Computed values

α-cristobalite SiO2(101) with 4.9 single silanols per nm², band of the Hf-O stretch of O bonded to Hf (one mode per cell) at the reacting site after the step O-HfCl3* + O → O-HfOCl2* + Cl (earlier: HfCl4 binds at O-H and loses Cl as HCl), 1.6 nm² cell
functional: PBEsol
remark: such values missed their lab check in r2SCAN+rVV10; the product may have lower forms
wave number (harmonic): 616 cm⁻¹

hydroxylated monoclinic HfO2(-111) slab carrying 2.3 bridging and 2.3 terminal OH groups per square nanometer, band of the antisymmetric Hf-O stretch of O bonded to three Hf (mixed with the antisymmetric Hf-O stretch of O bonded to two Hf; skeletal bend at Hf bonded to seven O; one mode per cell) at the reacting site after the step (O)2HfCl2* + H2O → (O)2HfCl(OH)* + HCl (earlier: HfCl4 binds at O-H and loses Cl as HCl, then the grafted group loses Cl as HCl to another O-H), in-plane cell area of 1.3 nm²
functional: r2SCAN+rVV10
remark: such values missed their lab check in r2SCAN+rVV10; the product may have lower forms
wave number (harmonic): 846 cm⁻¹
ω_harm (D in place of H): 839 cm⁻¹

Ru(0001) covered by a quarter monolayer of hcp-hollow O in a (2×2) structure, band of the symmetric Pt-C stretch of CH3 bonded to Pt (one mode per cell) at the reacting site after the step Pt(MeCp)Me3 → C9H15Pt* + H* (Pt(MeCp)Me3 dissociates at a C-H bond of the ring's methyl), in-plane cell area of 1.0 nm²
functional: PBEsol
remark: such values missed their lab check in r2SCAN+rVV10; the product may have lower forms
wave number (harmonic): 561 cm⁻¹

β-Si3N4(0001) with surface densities of 6.0 nm⁻² for NH2 and 6.0 nm⁻² for NH, band of the symmetric N-H stretch of weakly hydrogen-bonded NH2 bonded to Si (3 modes per cell) at the reacting site before the step N-H* + Ru(EtCp)(dmpd) → N-Ru(EtCp)* + Hdmpd (dmpd = 2,4-dimethylpentadienyl), in-plane cell area of 1.5 nm²
functional: r2SCAN+rVV10
remark: such values missed their lab check in r2SCAN+rVV10
intensity-weighted mean harmonic frequency: 3498 cm⁻¹
ω_harm (D in place of H): 2529 cm⁻¹